formula	symmetry	functional	film k at 365 nm	optical constant n of the film at a wavelength of 365 nm
orthorhombic Y5Ge2Te2	Cmce	r2SCAN, with independent particles	1.69	2.57